At the DFT (r2SCAN) level, AlGaAu (No. 129) shows a mean Au Bader volume of 31.2 Å^3, a mean Ga Bader volume of 16.3 Å^3 and a mean Al Bader volume of 7.7 Å^3. According to DFT (r2SCAN), Zr₂MnS₄ (No. 8) has a mean Mn Bader volume of 13.0 Å^3, a mean Zr Bader volume of 13.1 Å^3 and a mean S Bader volume of 26.7 Å^3. According to r²SCAN+rVV10, Ag5MnCl12 (C2/m) has a mean Ag Bader volume of 17.6 Å^3, a mean Mn Bader volume of 8.4 Å^3 and a mean Cl Bader volume of 26.6 Å^3. According to r²SCAN+rVV10, Tl3ICl2 (Immm) has a mean Tl Bader volume of 32.8 Å^3, a mean I Bader volume of 48.0 Å^3 and a mean Cl Bader volume of 33.3 Å^3. At the DFT (r2SCAN) level, InY₂SrO (No. 123) shows a mean Sr Bader volume of 18.6 Å^3, a mean Y Bader volume of 19.5 Å^3, a mean In Bader volume of 45.8 Å^3 and a mean O Bader volume of 14.1 Å^3. According to r²SCAN+U, Na3NiGa2O6 (C2/m) has a mean Na Bader volume of 7.5 Å^3, a mean Ni Bader volume of 7.8 Å^3, a mean Ga Bader volume of 7.2 Å^3 and a mean O Bader volume of 12.7 Å^3. At the DFT (r2SCAN) level, ZnAgSr₂ (No. 38) shows a mean Sr Bader volume of 24.3 Å^3, a mean Ag Bader volume of 40.7 Å^3 and a mean Zn Bader volume of 37.0 Å^3. At the DFT (r2SCAN) level, HfPbS₃ (No. 62) shows a mean Pb Bader volume of 25.5 Å^3, a mean Hf Bader volume of 12.3 Å^3 and a mean S Bader volume of 27.9 Å^3. According to DFT (r2SCAN), pseudowollastonite-type SrSiO₃ has a mean Sr Bader volume of 17.0 Å^3, a mean Si Bader volume of 2.9 Å^3 and a mean O Bader volume of 18.0 Å^3. At the DFT (r2SCAN) level, NiSrP (No. 198) shows a mean Sr Bader volume of 18.5 Å^3, a mean Ni Bader volume of 16.6 Å^3 and a mean P Bader volume of 23.3 Å^3. According to DFT (r2SCAN), CsCl-type TmCd (Pm-3m) has a mean Tm Bader volume of 18.4 Å^3 and a mean Cd Bader volume of 30.9 Å^3. At the r²SCAN+U level, MnO(SeO4) (C2/c) shows a mean Mn Bader volume of 6.7 Å^3, a mean Se Bader volume of 7.9 Å^3 and a mean O Bader volume of 13.7 Å^3. According to DFT (r2SCAN), BiTi₈ (No. 139) has a mean Ti Bader volume of 16.4 Å^3 and a mean Bi Bader volume of 30.4 Å^3. At the r²SCAN+U+rVV10 level, FeNaI₄ (No. 82) shows a mean Na Bader volume of 11.4 Å^3, a mean Fe Bader volume of 14.3 Å^3 and a mean I Bader volume of 55.5 Å^3. At the DFT (r2SCAN) level, Ba2Ni2Zn7 (P-1) shows a mean Ba Bader volume of 27.6 Å^3, a mean Ni Bader volume of 15.9 Å^3 and a mean Zn Bader volume of 19.8 Å^3. At the DFT (r2SCAN) level, Ir₂NiLa₆ (No. 14) shows a mean La Bader volume of 29.6 Å^3, a mean Ni Bader volume of 24.7 Å^3 and a mean Ir Bader volume of 35.2 Å^3. At the r²SCAN+U+rVV10 level, CsCo2InCl8 (R-3) shows a mean Cs Bader volume of 36.8 Å^3, a mean Co Bader volume of 12.9 Å^3, a mean In Bader volume of 13.6 Å^3 and a mean Cl Bader volume of 29.7 Å^3. According to DFT (r2SCAN), Na5CaH7 (Cmcm) has a mean Na Bader volume of 9.7 Å^3, a mean Ca Bader volume of 14.4 Å^3 and a mean H Bader volume of 16.4 Å^3. According to DFT (r2SCAN), Bi₂Pd₇Te₂ (No. 12) has a mean Pd Bader volume of 18.1 Å^3, a mean Bi Bader volume of 22.6 Å^3 and a mean Te Bader volume of 23.1 Å^3. At the r²SCAN+U level, Mn₆Li₅O₁₂ (No. 1) shows a mean Li Bader volume of 3.0 Å^3, a mean Mn Bader volume of 7.7 Å^3 and a mean O Bader volume of 13.2 Å^3. According to DFT (r2SCAN), CuZrVS4 (Imma) has a mean Cu Bader volume of 13.7 Å^3, a mean Zr Bader volume of 12.3 Å^3, a mean V Bader volume of 9.9 Å^3 and a mean S Bader volume of 24.0 Å^3. According to DFT (r2SCAN), VBiO₄ (No. 5) has a mean Bi Bader volume of 20.4 Å^3, a mean V Bader volume of 7.3 Å^3 and a mean O Bader volume of 16.2 Å^3. At the r²SCAN+rVV10 level, Bi4SbS7 (Cm) shows a mean Bi Bader volume of 23.1 Å^3, a mean Sb Bader volume of 21.1 Å^3 and a mean S Bader volume of 27.3 Å^3. At the DFT (r2SCAN) level, RuMnGe₄ (No. 140) shows a mean Mn Bader volume of 11.8 Å^3, a mean Ru Bader volume of 16.5 Å^3 and a mean Ge Bader volume of 17.1 Å^3. According to DFT (r2SCAN), NbCa₅N₄F₂ (No. 38) has a mean Ca Bader volume of 13.7 Å^3, a mean Nb Bader volume of 12.2 Å^3, a mean N Bader volume of 19.2 Å^3 and a mean F Bader volume of 14.9 Å^3. According to DFT (r2SCAN), FeTe₂ (No. 12) has a mean Fe Bader volume of 13.1 Å^3 and a mean Te Bader volume of 31.5 Å^3. At the r²SCAN+rVV10 level, AgK₂As (No. 63) shows a mean K Bader volume of 22.7 Å^3, a mean Ag Bader volume of 30.3 Å^3 and a mean As Bader volume of 40.1 Å^3. According to DFT (r2SCAN), Al₂Pd₅Si (No. 55) has a mean Pd Bader volume of 18.0 Å^3, a mean Al Bader volume of 6.6 Å^3 and a mean Si Bader volume of 10.4 Å^3. At the DFT (r2SCAN) level, Zn₂Ru₂LaB (No. 123) shows a mean La Bader volume of 21.5 Å^3, a mean Ru Bader volume of 17.9 Å^3, a mean Zn Bader volume of 15.8 Å^3 and a mean B Bader volume of 9.2 Å^3. According to r²SCAN+rVV10, PaPb₂Tl₃S₆ (No. 12) has a mean Tl Bader volume of 30.4 Å^3, a mean Pb Bader volume of 24.6 Å^3, a mean Pa Bader volume of 18.9 Å^3 and a mean S Bader volume of 28.4 Å^3. According to DFT (r2SCAN), Ba₅Sb (No. 12) has a mean Ba Bader volume of 57.6 Å^3 and a mean Sb Bader volume of 58.9 Å^3. According to DFT (r2SCAN), SnAlAu₄Mg₂ (No. 166) has a mean Mg Bader volume of 5.7 Å^3, a mean Au Bader volume of 26.2 Å^3, a mean Al Bader volume of 7.4 Å^3 and a mean Sn Bader volume of 21.3 Å^3.